Simulation summary

Q: What does PBE give for SnGe2SiO8 (C2)?
A: The V/N is 16.1 A^3/atom.

Task: estimate the PBE+D3(BJ) result for VYSe2Te2 (P-6m2).
Answer: V/N 25.4 A^3/atom

Task: estimate the MACE-MPA-0 (machine-learned potential) result for HfZrO4 (P21/c).
Answer: energy relative to the R-3m phase -41.19 meV atom⁻¹

Q: What does PBE give for CuInO (Cmme) (remark: doubtful: it includes the strain energy of another functional's geometry)?
A: The heat of formation is -0.42 eV per atom.

Task: estimate the AM05 result for SnMn2NiO6 (R3) (remark: not the ground state).
Answer: highest spin moment of any atom 4.134 μB

Q: What does PBEsol give for Ni2CoMn (Pmmm) ([100] axis strained by +1%, remaining dimensions unchanged)?
A: The magnetic moment per atom is 0.00 μB per atom.

Task: estimate the SevenNet-0 (machine-learned potential) result for NbInPb2O6 (Amm2) (-1% (100) biaxial strain).
Answer: V/N 15.1 A^3/atom

Q: What does PBE+D3(BJ) give for SnSiO4 (P2)?
A: The heat of formation is -1.93 eV per atom.